DFT results

Re<sub>3</sub>Al<sub>2</sub>Si<sub>4</sub> in C2, no. 5 by DFT-r2SCAN → volume 13 Å³/atom
triclinic K2SeSO8 in P1, No. 1 by DFT-PBEsol (remark: doubtful) → electron effective mass 2.33 m_e